First-principles data

According to r²SCAN+rVV10, a gain peak (mostly the C-H stretch of CH3 bonded to N) in the infrared difference spectrum (after less before, reacting groups only, field normal to the surface, 20 cm-1 line width) of the step Hf-O-H* + Hf(NMe2)4 → Hf-O-Hf(NMe2)3* + HNMe2 (earlier: HfCl4 binds at O-H and loses Cl as HCl, then H2O replaces the grafted group's Cl with OH, releasing HCl (three times)) on α-cristobalite SiO2(101) with 4.9 single silanols per nm² (1.6 nm² cell) (remark: not checked against measurements; the product may have lower forms) has an IR intensity increase ΔI per cell, as one line of the same peak height of 23 km/mol. At the r²SCAN+rVV10 level, a gain peak (mostly the C-H stretch of CH bonded to two C and Ru; the higher in wavenumber of 2 such) in the infrared difference spectrum (after less before, reacting groups only, field normal to the surface, 20 cm-1 line width) of the step RuCp2 → Ru(C5H5)* + C5H5* on Ru(0001) with hcp-site O at one-quarter-monolayer coverage in a (2×2) arrangement (1.0 nm² cell) (remark: not checked against measurements; the product may have lower forms) shows an IR intensity increase ΔI per cell, as one line of the same peak height of 1.6 km/mol.